compound, symmetry, system, theory, remark, result
monolayer BiOBr on WSi2(110), -, -, r²SCAN+rVV10 with HSE06 band edges, "this method failed a lab check: a barrier's change between two contacts, against spectra", Schottky barrier to the conduction band -0.638 eV
Mg₂MnN₄Tc, "P2, no. 3", -, r2SCAN, -, net spin moment 0.38 μ_B/atom
BaMgO₇Te₂, "Ama2, no. 40", "carbon dopant on an oxygen site, site 4b at 0.25 0.49 0.96, in the growth that favours it most", r²SCAN with HSE06 band edges, further charges may be stable, "formation energy (charge +4, Fermi level at VBM) -2.35 eV; formation energy (charge +3, Fermi level at VBM) -0.40 eV; formation energy (charge +1, Fermi level at VBM) 3.85 eV"
FeGeIrO6, P-31c, -, r²SCAN+U, -, Ir-site Vzz 7.14 ×10²¹ V/m²; iridium electric field gradient (EFG) asymmetry parameter 0.00; absolute value of the nuclear quadrupole coupling constant of iridium 141 MHz; highest Ir NQR frequency 70.4 MHz
Ag₂AuSn, "I4̄m2, no. 119", 197Au Mössbauer parameters, r2SCAN, -, Au quadrupole splitting 0.25 mm/s; Au-site Vzz 2.38 ×10²¹ V/m²; gold electric field gradient (EFG) asymmetry parameter 0.00
Al0.875Ga0.125N/In0.1875Ga0.8125N on GaN(0001), -, -, HSE06 + SOC, this method failed a lab check: barrier for holes, VBO (first layer − the second layer) -0.648 eV
Au2Ga2Se3S, C2, -, r2SCAN, -, 1D u_rms(Au) at 0 K 0.044 Å; 1D u_rms(Ga) at 0 K 0.046 Å; 1D u_rms(Se) at 0 K 0.045 Å; 1D u_rms(S) at 0 K 0.052 Å
Mn₂SnTi, "P4/mmm, no. 123", -, r²SCAN + SOC, -, mL(Mn) with spins along the c direction 0.015 Bohr magnetons; mL(Ti) with spins along the c direction -0.021 Bohr magnetons; mL(Sn) with spins along the c direction 0.005 Bohr magnetons; m_orb(Mn) for M ∥ a 0.017 Bohr magnetons; m_orb(Ti) for M ∥ a -0.027 Bohr magnetons; m_orb(Sn) for M ∥ a 0.003 Bohr magnetons
In₃IrSc₁₂, "P4/mmm, no. 123", 193Ir Mössbauer parameters, r2SCAN, -, Ir quadrupole splitting 3.85 mm/s; Ir-site Vzz 24.9 ×10²¹ V/m²; iridium electric field gradient (EFG) asymmetry parameter 0.00
BiIrO₆Ra₂, "Fm3̄m, no. 225", -, r2SCAN, -, Ra-site Vzz 0.00 ×10²¹ V/m²; Ir-site Vzz 0.00 ×10²¹ V/m²
anti-Ruddlesden-Popper OSb₂Sr₄, -, -, HSE06 + SOC, -, undoped Seebeck coefficient at 600 K in the density-of-states scattering model -875 μV K⁻¹
Sr3ZnTa2O9, P-3m1, holes, HSE06 + SOC, -, thermoelectric power (TEP) at 900 K with doping of 1e+18 per cubic centimetre 875 μV K⁻¹; thermoelectric power (TEP) at 900 K with doping of 1e+19 per cubic centimetre 677 μV K⁻¹; thermoelectric power (TEP) at 900 K with doping of 1e+20 per cubic centimetre 478 μV K⁻¹; thermoelectric power (TEP) at 900 K with doping of 1e+21 per cubic centimetre 280 μV K⁻¹
WTe2, P-6m2, -, HSE06 + SOC, -, "Sc (undoped, 600 K) -883 μV K⁻¹; Sc (undoped, 900 K) -683 μV K⁻¹"
AuPd₃Pt, "P2₁/c, no. 14", -, r2SCAN, -, Pt-site Vzz -1.11 ×10²¹ V/m²; platinum electric field gradient (EFG) asymmetry parameter 0.59; Au-site Vzz -1.10 ×10²¹ V/m²; gold electric field gradient (EFG) asymmetry parameter 0.60; absolute value of the nuclear quadrupole coupling constant of gold 14.5 MHz; highest Au NQR frequency 7.68 MHz
Sc6WO12, R-3, "Nb on W's site, in the growth that favours it most", r²SCAN with HSE06 band edges, -, formation energy for EF in the middle of the band gap 0.28 eV
Sr2GaNbO6, I4/m, Nb on Ga's site, r²SCAN with HSE06 band edges, further charges may be stable, (2+/+) thermodynamic transition level above the valence band edge 3.99 eV; (2+/+) thermodynamic transition level below the conduction band edge 0.97 eV; (+/0) thermodynamic transition level above the valence band edge 4.11 eV; (+/0) thermodynamic transition level below the conduction band edge 0.85 eV; (0/−) thermodynamic transition level above the valence band edge 4.25 eV; (0/−) thermodynamic transition level below the conduction band edge 0.71 eV
AuPb2, I4/mcm, 197Au Mössbauer spectrum, r2SCAN, -, Au quadrupole splitting -1.62 mm/s; Au-site Vzz -15.3 ×10²¹ V/m²; gold electric field gradient (EFG) asymmetry parameter 0.00
CoFeLi₂O₄, "Imma, no. 74", -, r²SCAN+U, -, nearest-neighbour Co–O distance 1.95 Å; nearest-neighbour Fe–O distance 2.02 Å; nearest-neighbour Li–O distance 2.07 Å
Au₂Er₅Sb, "I4/mcm, no. 140", -, r2SCAN, -, Au-site Vzz -17.5 ×10²¹ V/m²; gold electric field gradient (EFG) asymmetry parameter 0.65; absolute value of the nuclear quadrupole coupling constant of gold 232 MHz; highest Au NQR frequency 124 MHz
AuPuF6, P-1, -, r2SCAN, -, effective mass of electrons 14.00 m₀
AuNa₄Pu₃S₈, "C2/m, no. 12", 197Au Mössbauer parameters, r2SCAN, -, Au quadrupole splitting 0.73 mm/s; Au-site Vzz 6.68 ×10²¹ V/m²; gold electric field gradient (EFG) asymmetry parameter 0.39
Ba₄Se₃Si₂Te₅, "P1, no. 1", -, HSE06 + SOC, -, undoped Seebeck coefficient at 900 K in the density-of-states scattering model 318 μV K⁻¹
tetragonal BiOCl(001)/tetragonal Ba₂ZrO₄(001) heterostructure, -, -, r²SCAN+rVV10 with HSE06 band edges, this method missed its lab check, CBO (film − the substrate) -4.57 eV
BaP₁₀, "Cmc2₁, no. 36", -, HSE06 + SOC, -, "Seebeck coefficient along a at zero doping and T = 900 K 13 μV K⁻¹; Sc (undoped, 900 K) -40 μV K⁻¹"
CaO₆V₂, "C2/m, no. 12", on the r2SCAN structure, G0W0 from HSE06, -, computed Eg (direct) 5.43 eV
Mn₃Zr₂, "Fdd2, no. 43", -, r2SCAN, -, Curie point 730 K; magnetic transition temperature (MFA) 926 K; paramagnetic Curie temperature θp 872 K; total magnon bandwidth W_mag 284 meV; magnon stiffness 477 meV Å²; exchange stiffness parameter 17 pJ/m
IrNiPt, "P4mm, no. 99", -, r²SCAN + SOC, -, magnetocrystalline anisotropy K -5.15 MJ/m³; magnetic anisotropy energy (MAE) -1.3 meV per magnetic atom
AgGeIrSr, "P4/nmm, no. 129", -, r2SCAN, -, absolute value of the nuclear quadrupole coupling constant of iridium 327 MHz; highest Ir NQR frequency 164 MHz
Pu₃Rb₃S₈V, "R3̄m, no. 166", -, HSE06, -, computed electronic band gap 0.44 eV
BaCu2S2, I4/mmm, holes, HSE06 + SOC, -, thermoelectric power (TEP) at 900 K with doping of 1e+18 per cubic centimetre 804 μV K⁻¹; thermoelectric power (TEP) at 900 K with doping of 1e+19 per cubic centimetre 610 μV K⁻¹; thermoelectric power (TEP) at 900 K with doping of 1e+20 per cubic centimetre 412 μV K⁻¹; thermoelectric power (TEP) at 900 K with doping of 1e+21 per cubic centimetre 219 μV K⁻¹
ZnAl₀.₅V₁.₅O₄, "I4₁/a, no. 88", substitutionally disordered alloy, r²SCAN+U, -, net spin magnetic moment per atom 0.00 μ_B/atom; relative volume deviation from Vegard's law 0.1 %
MnTiVW, "F4̄3m, no. 216", -, r2SCAN, -, total magnon bandwidth W_mag 322 meV